InGaAl2P4 (space group Amm2) / PBEsol on HSE06 bands+SOC / direction-averaged μe at 300 K 245.0 cm²/Vs / average electron mobility in the strained plane at 300 K 216.5 cm²/Vs / μe at 300 K (⊥ strained plane) 301.9 cm²/Vs / orientation-averaged mobility of holes at 300 K 223.7 cm²/Vs / in-plane averaged hole mobility μh (strained plane, T = 300 K) 248.9 cm²/Vs / μh (300 K, perpendicular to the strained plane) 173.1 cm²/Vs